DFT results

HSE06 (relaxed in HSE06) run on F_O defect in amorphous InGaZnO4 with a low mass density of 4.75 g cm⁻³, O site, original bond lengths 1.80 Å (Ga), 1.91 Å (Zn), 2.10 Å (Zn) (remark: a learned potential made the glass; not checked against measurements; one site in one model) finished: Fermi level, counted upwards from the conduction band minimum, at which the ion takes two electrons and parts into a neutral O vacancy and a distant ion (charge +1) = 0.08 eV